DFT results

With r2SCAN, we obtain for monoclinic SrAg$_3$Ge$_2$ (C2/m) a colour CIELAB (L*) of 73, a colour CIELAB (a*) of 3, a colour CIELAB (b*) of 4 and a colour CIELAB (C*) of 5.
Calculations on Sr2AgZn6Al (C2/m) with r2SCAN yield a colour CIELAB (L*) of 85, a colour CIELAB (a*) of 0.00, a colour CIELAB (b*) of 2 and a colour CIELAB (C*) of 2.
With r2SCAN, we obtain for tetragonal CaHf$_2$Pd$_3$ (P4/mmm) a colour CIELAB (L*) of 74, a colour CIELAB (a*) of 0.00, a colour CIELAB (b*) of 18 and a colour CIELAB (C*) of 18.
Calculations on orthorhombic Ti$_5$In$_2$Si$_2$ (Cmce) with r2SCAN yield a colour CIELAB (L*) of 77, a colour CIELAB (a*) of -2, a colour CIELAB (b*) of 2 and a colour CIELAB (C*) of 3.
Calculations on hexagonal Zr$_5$Sn$_3$Te (P6$_3$/mcm) with r2SCAN yield a colour CIELAB (L*) of 72, a colour CIELAB (a*) of 5, a colour CIELAB (b*) of -1 and a colour CIELAB (C*) of 5.
Calculations on rhombohedral Sc$_2$Zn$_{15}$Ga$_2$ (R$\bar{3}$m) with r2SCAN yield a colour CIELAB (L*) of 83, a colour CIELAB (a*) of 1, a colour CIELAB (b*) of -5 and a colour CIELAB (C*) of 5.
Calculations on tetragonal MgPd$_5$Cu$_2$ (I4/mmm) with r2SCAN yield a colour CIELAB (L*) of 82, a colour CIELAB (a*) of 1, a colour CIELAB (b*) of 5 and a colour CIELAB (C*) of 5.
Calculations on PrTe2Se (#63) with r2SCAN+rVV10 yield a colour CIELAB (L*) of 78, a colour CIELAB (a*) of 11, a colour CIELAB (b*) of 18 and a colour CIELAB (C*) of 21.
With r2SCAN, we obtain for hexagonal YbNi$_2$H$_6$ (P6/mmm) a colour CIELAB (L*) of 52, a colour CIELAB (a*) of 4, a colour CIELAB (b*) of -11 and a colour CIELAB (C*) of 12.
With r2SCAN, we obtain for AgAl5 (P4/mmm) a colour CIELAB (L*) of 93, a colour CIELAB (a*) of -1, a colour CIELAB (b*) of -3 and a colour CIELAB (C*) of 3.
Calculations on tetragonal CaScZrIr$_2$ (I$\bar{4}$m2) with r2SCAN yield a colour CIELAB (L*) of 74, a colour CIELAB (a*) of -1, a colour CIELAB (b*) of 5 and a colour CIELAB (C*) of 5.
With r2SCAN+rVV10, we obtain for AgGe3Te4 (Imm2) a colour CIELAB (L*) of 87, a colour CIELAB (a*) of 0.00, a colour CIELAB (b*) of 2 and a colour CIELAB (C*) of 2.